Calculated properties

1. SnSi₆ (C2/m, #12), neutral Si-site vacancy (VSi) (site 2 of 6), 42 atoms per supercell: mBJ (remark: doubtful: the moment doesn't fit the electron count, so bands are partly filled on this k-mesh) net spin moment of the cell 0.577 μB, largest spin moment on one atom 0.197 μB
2. Pd₂Ni₃GeSi₃(0 1 0) slab (Amm2, #38), thickness t = 5.4 Å: r2SCAN meta-GGA density of states within about 0.2 eV of the Fermi level 0.643 states/eV per atom
3. Li₂MgSi (F4̄3m, #216), neutral Li-site vacancy (VLi) (next to 4 Li and 4 Mg), 64 atoms per supercell: HSE06 hybrid DFT (remark: doubtful) net spin moment of the cell 1 μB
4. Pd₃AgZn (C2/m, #12), neutral Ag antisite on the Zn site (AgZn), 30 atoms per supercell: r2SCAN meta-GGA density of states within about 0.4 eV of the Fermi level 0.446 states/eV per atom